tetragonal ZrTi3O8 (zirconium titanium oxide) (P-4m2), under 12 GPa by GGA-PBE -> electron band mass 0.63 mₑ
monoclinic AlB4N3As2 (Cm) by r2SCAN+D3(BJ) -> electron band mass 0.55 mₑ